Calculated properties

## B4CoFeMo4 [P4/m]
DFT-PBE results
total magnetic moment per atom: 0.20 μB per atom

## O3-type NaCrS2 [R-3m], (11-20) surface, 7.1 Å film
HSEsol results
total magnetic moment per atom: 0.75 μB per atom

## CoNiAl2 [P4/mmm], (110) surface, 8.2 Å film
DFT-PBE results
total magnetic moment per atom: 0.05 μB per atom

## CoPd(11-20) slab [R-3m], 5.3-Å-thick slab
DFT-PBEsol results
total magnetic moment per atom: 1.12 μB per atom

## FeCo3 [P4/mmm], (110) surface, 5.3 Å film
DFT-PBE results
total magnetic moment per atom: 2.04 μB per atom

## tetrataenite (FeNi), (1 1 0) surface plane, 3.6-Å-thick slab
vdW-DF2 results
total magnetic moment per atom: 1.81 μB per atom

## CoZn(10-10) slab [P6/mmm], 7.1-Å-thick slab
DFT-PBE results
total magnetic moment per atom: 0.70 μB per atom

## CoPtNi [Imm2]
DFT-PBE results
total magnetic moment per atom: 0.94 μB per atom

## Co2MnMoP2 [Pmn2_1]
DFT-PBEsol results
total magnetic moment per atom: 0.52 μB per atom

## Cu2Ni, (111)-oriented film, approx. thickness 13 Å, V instead of the outermost Cu
DFT-PBE results
total magnetic moment per atom: 0.35 μB per atom

## CoRh, (001)-oriented film, approximately 8 Å in thickness, {10-11}-oriented in the parent hexagonal frame, platinum in place of the outermost cobalt
DFT-r2SCAN results
total magnetic moment per atom: 0.90 μB per atom

## L12 Fe3Ni(1 1 1) slab, 10.0-Å-thick slab
DFT-PBE results
total magnetic moment per atom: 1.87 μB per atom

## Cl6FeRu [R3], 2D sheet, 1L
DFT-PBE results
remark: doubtful
total magnetic moment per atom: 0.75 μB per atom

## CoFe3NiPd [Amm2]
AM05 results
total magnetic moment per atom: 1.73 μB per atom

## Co2Fe5Pd3 [P4/mmm]
DFT-PBE results
total magnetic moment per atom: 1.88 μB per atom

## MoCoSi [F-43m], (110) surface, 9.7 Å film
RPBE results
total magnetic moment per atom: 0.00 μB per atom